When PrCu3Ru4O12 in Im-3 is calculated with DFT-r2SCAN, the closest Cu–O contact distance is 1.93 angstrom, the closest Ru–O contact distance is 2.00 angstrom and the closest Pr–O contact distance is 2.63 angstrom.
When F8In3Pa in Pm-3m, no. 221 is calculated with DFT-r2SCAN, the closest Pa–F contact distance is 2.22 angstrom and the closest In–F contact distance is 2.80 angstrom.
We ran DFT-r2SCAN on LaScY in P3m1, no. 156 and found that its closest Y–Sc contact distance is 3.40 angstrom and its closest La–Sc contact distance is 3.46 angstrom.
We ran r²SCAN+rVV10 on Br6CaRb2Sr in P2_1/c, no. 14 and found that its closest Ca–Br contact distance is 2.86 angstrom, its closest Sr–Br contact distance is 3.00 angstrom and its closest Rb–Br contact distance is 3.41 angstrom.
When Br6CoCu2 in Ibam, no. 72 is calculated with r²SCAN+U+rVV10, the closest Cu–Br contact distance is 2.37 angstrom and the closest Co–Br contact distance is 2.43 angstrom.
We ran DFT-r2SCAN on CaLa3Rh4O12 in Pm and found that its closest Rh–O contact distance is 2.00 angstrom, its closest Ca–O contact distance is 2.31 angstrom and its closest La–O contact distance is 2.36 angstrom.
We ran DFT-r2SCAN on AgSnY2 in P2_1/m, no. 11 and found that its closest Ag–Sn contact distance is 2.92 angstrom and its closest Y–Ag contact distance is 3.07 angstrom.
When C16H24Mn3N22O10 in P-1, no. 2 is calculated with r²SCAN+rVV10, the closest Mn–O contact distance is 2.12 angstrom and the closest Mn–N contact distance is 2.14 angstrom.
We ran DFT-r2SCAN on Ca3Ni8Sn in R3m, no. 160 and found that its shortest Ni–Ni distance is 2.45 angstrom, its closest Ca–Ni contact distance is 2.86 angstrom and its closest Ni–Sn contact distance is 2.88 angstrom.
We ran r²SCAN+rVV10 on C9H11N3O2 in Cc, no. 9 and found that its closest H–O contact distance is 0.98 angstrom, its closest H–N contact distance is 1.01 angstrom, its closest C–H contact distance is 1.08 angstrom, its closest C–N contact distance is 1.28 angstrom and its shortest C–C distance is 1.39 angstrom.
We ran DFT-r2SCAN on Ag6GeMg in P4/mmm, no. 123 and found that its shortest Ag–Ag distance is 2.88 angstrom, its closest Ag–Ge contact distance is 2.89 angstrom and its closest Mg–Ag contact distance is 2.89 angstrom.
We ran DFT-r2SCAN on As4La2Ni3Pd in P-4m2, no. 115 and found that its closest Ni–As contact distance is 2.40 angstrom, its closest Pd–As contact distance is 2.52 angstrom and its closest La–As contact distance is 3.19 angstrom.
We ran r²SCAN+U on NpO5SrZn in C2/c, no. 15 and found that its closest Zn–O contact distance is 1.94 angstrom, its closest Np–O contact distance is 2.00 angstrom and its closest Sr–O contact distance is 2.46 angstrom.
When EuMgNiH4 in P213 is calculated with DFT-r2SCAN, the closest Ni–H contact distance is 1.58 angstrom, the closest Mg–H contact distance is 2.12 angstrom and the closest Eu–H contact distance is 2.46 angstrom.
We ran r²SCAN+rVV10 on AsBrF6Pd in P1, no. 1 and found that its closest As–F contact distance is 1.70 angstrom, its closest Pd–F contact distance is 2.08 angstrom and its closest Pd–Br contact distance is 2.43 angstrom.
When K2CuPu3O12 in C2/m is calculated with DFT-r2SCAN, the closest Pu–O contact distance is 1.76 angstrom, the closest Cu–O contact distance is 1.90 angstrom and the closest K–O contact distance is 2.65 angstrom.